Calculated properties

Q: What does DFT-r2SCAN give for ZnAgCaGe2 in I-4m2, no. 119?
A: The DOS at the Fermi level is 0.19 per eV per atom.

Task: estimate the r²SCAN+rVV10 result for BiTm2Rb3S6 in C2/m, no. 12.
Answer: mean atomic volume 26.8 Å³ per atom

Task: estimate the DFT-r2SCAN result for MnCu2NaCl6 in C2/c, no. 15.
Answer: mean Mn spin magnetic moment including the spin polarization it induces 3.99 Bohr magnetons

Q: What does r²SCAN+U give for KVS2O8 in C2/m, no. 12?
A: The pressure derivative of the band gap is 4.7 meV/GPa, the theoretical bandgap volume deformation potential αV is -0.15 eV, the theoretical rate of change of the minimum vertical gap with the natural logarithm of volume is -0.12 eV, the fractional change in magnetic moment per fractional change in volume is 0.03 and the bulk modulus is 31.4 GPa.

Q: What does DFT-r2SCAN give for InAuS in P2_1/c, no. 14?
A: The elastic stiffness constant C44 is 12.5 GPa, the elastic stiffness constant C55 is 12.8 GPa, the elastic stiffness constant C66 is 46.9 GPa, the elastic stiffness constant C15 is 10.2 GPa, the elastic stiffness constant C25 is -0.5 GPa and the elastic stiffness constant C35 is -3.2 GPa.

Task: estimate the DFT-r2SCAN result for GaAgLa2 in Fm-3m, no. 225.
Answer: average atomic basin volume of lanthanum from Bader analysis 25.0 Å3, average atomic basin volume of silver from Bader analysis 28.9 Å3 and average atomic basin volume of gallium from Bader analysis 31.3 Å3

Q: What does r²SCAN+rVV10 give for Ba2SrSb2 in P21/c?
A: The B/G ratio is 3.21, the vl is 2.85 km s⁻¹, the transverse elastic wave velocity vt is 1.34 km s⁻¹, the average speed of sound is 1.51 km s⁻¹, the Debye temperature TD is 127 K and the amorphous limit of the lattice thermal conductivity is 0.25 W m⁻¹ K⁻¹.

Task: estimate the r²SCAN+U result for CaZnNiF6 in P42nm.
Answer: average partial charge on calcium by Bader partitioning 1.69 e, average partial charge on zinc by Bader partitioning 1.53 e, average partial charge on nickel by Bader partitioning 1.51 e and average partial charge on fluorine by Bader partitioning -0.79 e